GaEr3S6 (Cmc21, orthorhombic) by r2SCAN+rVV10, for one domain at 0 K -> magnitude of the longitudinal piezoelectric coefficient d_33 along c 1.3 pC/N
AlInZnS4 (I-4, tetragonal) by r2SCAN -> bulk modulus 45 GPa